Computed values

When Ni diffusion along the Σ9 (221)[1-10] symmetric tilt grain boundary in fcc Ag is calculated with DFT (r2SCAN) (remark: this method missed its lab check), the migration barrier of the Ni interstitial or interstitialcy (along [1-10]) is 0.53 eV and the migration barrier of the Ni interstitial or interstitialcy (along [11-4]) is 0.93 eV.